DFT results

CaLa2Hg3 in P4/mmm | DFT-HSE06 (remark: without LO-TO splitting) | top zone-centre optical mode: 151 1/cm
Ga2SeS4 in C2/m | rVV10 (remark: doubtful: the cell and its end members may not have kept one structure) | energy of mixing ΔE_mix (reference states: Ga2Se5 and Ga2S5, both in space group C2/m): -64.73 meV/atom
HfCuNi in I4mm | DFT-HSE06 (remark: doubtful: it includes the strain energy of another functional's geometry) | ΔHf: -0.33 eV atom⁻¹
Ti4ZnInC2 in P-6m2 | DFT-HSE06 | theoretical bandgap energy: 0.00 eV
Ga2AlB2Sb5 in Cm | DFT-r2SCAN | orientationally averaged effective hole mass (harmonic average): 0.134 m_e
CuAu-ordered GaAlN2, [100]–[001] shear strain: +2.25% | DFT-PBEsol | theoretical direct gap Eg,dir: 2.764 eV
Al4AsS3 in I4/mmm | optPBE-vdW | volume: 18.0 Å³ per atom
CaMgSe2 in R-3m | DFT-r2SCAN | density: 3.976 g/cm3 | mean distance to the closest neighbouring atom: 2.815 Å | lattice parameter a: 4.033 Å | c lattice constant: 19.77 Å | avg. NN distance at the Se site (6 neighbors): 2.855 Å
Eu2Cu2SiGe in P-6m2, constrained to the Ca2Cu2SiGe lattice | HISS (remark: doubtful: it relaxed to a cell whose proportions differ from the given one's by over 8%; without LO-TO splitting) | top zone-centre optical mode: 315 1/cm
SrCaO2 in P4/mmm | DFT-PBEsol (remark: doubtful: two programs disagree under PBEsol) | c-axis κ_lat at room temperature: 5.951 W/mK
In3Al2P4Sb in R3m | WC | electron effective mass: 0.08 m_e
cristobalite-type boron arsenate | DFT-PBEsol (remark: without LO-TO splitting) | top zone-centre optical mode: 941 1/cm
BaSrTe2 in R3m | DFT (LDA) | theoretical bandgap energy: 1.46 eV
B19 MoRh in Pmma | PET-MAD-S 1.6 (machine-learned potential) | volume: 14.5 Å³ per atom
Mg2La2Pd in I4/mmm, constrained to the Mg2Sc2Pd lattice | DFT-PBEsol (remark: without LO-TO splitting) | top zone-centre optical mode: 298 1/cm
Ti2TaAl5 in Pmm2 | rev-vdW-DF2 | volume: 16.0 Å³ per atom